formula	space group	case	method	calculated largest energy gap near the Fermi level [eV]	calculated ε(lowest unoccupied) − ε(highest occupied) [eV]	experiment
wurtzite-derived BeSiN$_{2}$	-	Co substitutional on Si (CoSi), on 1 of 8 sublattice sites	PBEsol+SOC	2.986	0.031	-
ordered InP$_{0.5}$As$_{0.5}$	Cm, #8	neutral vacant As site (VAs) (site 3 of 4), calculated in a cell of 32 atoms	N12	0.308	0.000	-
PbSrSe$_{2}$	R-3m, #166	neutral interstitial Cu atom (Cu$_\text{i}$), calculated in a cell of 28 atoms	DFT (PBEsol)	1.370	0.000	-
V$_{2}$Si$_{2}$O$_{7}$	Fd-3m, #227	F substitutional on O (F$_\text{O}$) (next to 4 V), on 1 of 28 sublattice sites	r2SCAN+rVV10	1.314	0.000	-
zinc-blende BeSe	-	Ir substitutional on Be (IrBe), on 1 of 27 sublattice sites	DFT (r2SCAN)	0.951	0.677	undoped BeSe (adamantine, F-43m): band gap 4.3 eV (300 K)
Nb$_{2}$LaRb$_{2}$O$_{7}$Cl	P4/mmm, #123	-	AM05	1.576	1.576	-
double perovskite Ba2YSbO6	Fm-3m	Lu substituting for Y, 1 in 4	DD-PBE0	6.506	6.506	-
HgAg$_{4}$Ge$_{2}$S$_{7}$	Cc, #9	-	M05-2X	4.045	4.045	-